Calculated properties

r²SCAN gives BeCu$_2$SiSe$_4$ in Amm2 an atomic volume of 19.8 Å3/atom.

GGA-PBEsol predicts that V$_2$Pd in P4/nmm has an atomic volume of 13.5 Å3/atom.

GFN1-xTB (tight binding) gives ordered TiSe$_{0.5}$S$_{0.5}$ in P-6m2 ((2+2) SL) an atomic volume of 16.9 Å3/atom.

GGA-PBEsol gives LuScSe$_4$ in P4/nmm ((2+2) SL) an atomic volume of 20.5 Å3/atom.